First-principles data

compound; space group; system; theory; remark; result
tetragonal Zr2Nb2CN; P4mm, No. 99; neutral zirconium monovacancy (V(Zr)) (next to 1 N), supercell size: 24 atoms, reference: pure elements; r2SCAN+SOC; -; energy of formation 2.94 eV
orthorhombic TiRhPdCu; Pmmm, No. 47; -; r2SCAN; -; "unit-cell edge length a 3.501 angstrom; unit-cell edge length b 3.838 angstrom; c-axis length 4.076 angstrom"
hexagonal Y3Sc3RhPb2; P-62m, No. 189; -; PET-OMAD-S (machine-learned potential); -; cell volume per atom 24.7 Å^3/atom
orthorhombic Zr3Co4Si4; Immm, No. 71; -; r2SCAN; -; formation energy -0.78 eV atom⁻¹
tetragonal MnPd14Ga; P4/mmm, No. 123; cadmium-for-palladium substitution (Cd(Pd)) (site 2 of 5), 1 out of 28; AM05; -; "average DOS within approximately ±0.4 eV of the Fermi level 1.092 states/eV per atom; spin polarisation in the vicinity of the Fermi level 0.28 %; largest local magnetic moment (spin contribution) 3.813 μB"
cubic RhPdNiAl; F-43m, No. 216; -; HSE06; doubtful: the run may have ended in a false, metastable or unconverged electronic or spin state; "average DOS within approximately ±0.4 eV of the Fermi level 0.575 states/eV per atom; spin polarisation in the vicinity of the Fermi level -75.16 %; largest local magnetic moment (spin contribution) 1.107 μB"
monoclinic Sc3SbSe2; C2/c, No. 15; tellurium-for-selenium substitution (Te(Se)) (site 1 of 2), 1 out of 12; optB88-vdW; doubtful: it includes the strain energy of another functional's geometry; substitution energy 0.85 eV
hexagonal Ta2Fe3Co; P63/mmc, No. 194; (10-10)-oriented surface, thickness t = 8.1 Å; PBEsol; -; "average DOS within approximately ±0.2 eV of the Fermi level 1.363 states/eV per atom; spin polarisation in the vicinity of the Fermi level -10.06 %; largest local magnetic moment (spin contribution) 2.054 μB"
AuCu5; Cmmm; (100) surface, 11.0 Å film; r2SCAN+D3(BJ)+SOC; -; electron work function 4.69 eV
Li2ScInTe4; Fdd2; -; HISS+SOC; -; calculated band gap Eg 0.41 eV
trigonal LaIrSbO6; P312, No. 149; neutral fluorine interstitial (F(i)), 27-atom simulation cell; r2SCAN; -; "average DOS within approximately ±0.4 eV of the Fermi level 0.277 states/eV per atom; spin polarisation in the vicinity of the Fermi level -67.03 %; total magnetic moment per cell 4 μB; largest local magnetic moment (spin contribution) 0.687 μB"
AsP5; -; neutral phosphorus monovacancy (V(P)) (site 4 of 5) in a sheet, supercell of 30 atoms, under arsenic-rich conditions; PET-OMat-S (machine-learned potential); -; energy of formation 1.74 eV